Calculated properties

Q: What does PET-OMat-S+D3(BJ) (machine-learned potential) give for BiSbSeTe2 (R3m)?
A: The stiffness matrix element C44 is 31.25 GPa.

Q: What does PET-OMat-S (machine-learned potential) give for PdNiAl₃ (P3m1, no. 156)?
A: The stiffness matrix element C44 is 72.90 GPa.

Q: What does SevenNet-l3i5 (machine-learned potential) give for ScInGa₂O₆ (R3, no. 146)?
A: The stiffness matrix element C44 is 58.56 GPa, the highest Gamma-point phonon wavenumber of the calculated cell is 607.6 cm-1, the E_mix (ref. ScIn₃O₆ and ScGa₃O₆, both R3) is 9.996 meV atom⁻¹, the Poisson's ratio from the Hill-averaged bulk and shear moduli is 0.319, the speed of sound (longitudinal, polycrystalline) is 6.526 km/s and the transverse acoustic velocity v_T in polycrystalline form is 3.364 km/s.

Q: What does MACE-MPA-0 (machine-learned potential) give for Mg₃H₂Cl₄ (I4/mmm, no. 139)?
A: The stiffness matrix element C44 is 8.37 GPa.

Task: estimate the MACE-MPA-0 (machine-learned potential) result for HfZrTiGeO8 (I-4).
Answer: stiffness matrix element C44 38.12 GPa, highest Gamma-point phonon wavenumber of the calculated cell 731.7 cm-1, Poisson's ratio from the Hill-averaged bulk and shear moduli 0.425, speed of sound (longitudinal, polycrystalline) 6.029 km/s, transverse acoustic velocity v_T in polycrystalline form 2.175 km/s and Debye temperature from elastic constants 331.8 K

Task: estimate the SevenNet-0 (machine-learned potential) result for ScGaAlInO₆ (R3, no. 146).
Answer: stiffness matrix element C44 45.26 GPa, highest Gamma-point phonon wavenumber of the calculated cell 614.0 cm-1, E_mix (ref. ScGaAl₂O₆ and ScGaIn₂O₆, both R3) 2.148 meV atom⁻¹, Poisson's ratio from the Hill-averaged bulk and shear moduli 0.293, speed of sound (longitudinal, polycrystalline) 6.616 km/s and transverse acoustic velocity v_T in polycrystalline form 3.581 km/s

Experiment gives ZnGeAs2 (I-42d) a transverse speed of sound of 2.73 km/s and a Debye temperature of 263 K (from elastic constants).
Task: estimate the GGA-PBEsol result for chalcopyrite zinc germanium diarsenide.
Answer: stiffness matrix element C44 52.28 GPa, Poisson's ratio from the Hill-averaged bulk and shear moduli 0.254, speed of sound (longitudinal, polycrystalline) 4.772 km/s, transverse acoustic velocity v_T in polycrystalline form 2.741 km/s and Debye temperature from elastic constants 321.7 K

Q: What does MACE-MPA-0 (machine-learned potential) give for LaFePtSi₂ (I-4m2, no. 119)?
A: The stiffness matrix element C44 is 76.34 GPa, the Poisson's ratio from the Hill-averaged bulk and shear moduli is 0.247, the speed of sound (longitudinal, polycrystalline) is 4.887 km/s, the transverse acoustic velocity v_T in polycrystalline form is 2.834 km/s and the Debye temperature from elastic constants is 361.5 K.